Calculated properties

compound  space group  case  theory  result
Zr<sub>2</sub>NiPtGe<sub>2</sub>  P-4m2, No. 115  superlattice, 1/1 stacking  DFT (PBE)  directional harmonic mean hole mass ⟨1/m<sub>h</sub>*⟩⁻¹ 0.495 m_e
NiCuIn  P3m1, No. 156  -  PET-OMat-S (machine-learned potential)  mean atomic volume 15 Å³ per atom
ZrNbHfCN2  P4/mmm  1 + 1 superlattice  RPBE  near-Fermi-level density of states (DOS, window half-width ≈ 0.4 eV) 0.334 states/eV per atom
KNaLi<sub>2</sub>Te<sub>2</sub>  Pmma, No. 51  superlattice, 1/1 stacking  DFT (PBEsol)  Na–neighbour distance averaged over the 9 closest atoms 3.412 Å